Calculated properties

| Crystal | Space group | System | Method | Volume [Å³ per atom] |
|---|---|---|---|---|
| AlBN2 | Pc | +0.5% uniaxial strain along [001] | rev-vdW-DF2 | 9.1 |
| In3AlS6 | #8 | - | HSE06+D3(BJ) | 21.5 |
| LaNiAl4Ge2 | #166 | (0001)-plane biaxial strain: +1% | DFT (PBEsol) | 19.4 |
| LiNbO3-type ZnTiO3 | #161 | -0.8% axial strain in the [1-100] direction | rigid-ion Morse (force field) | 10.1 |
| ScBiSb2Se2Te4 | #6 | - | PET-MAD-S 1.6+D3(BJ) (machine-learned potential) | 30.6 |
| HgZn3SeTe3 | Pmm2 | - | DFT (r2SCAN) | 28.5 |
| Cd2Hg2ZnS5 | #119 | (001)-plane biaxial strain: -1.5% | DFT (PBEsol) | 23.5 |
| TaV2SiC4 | #156 | - | hybrid DFT (HSE06) | 11.6 |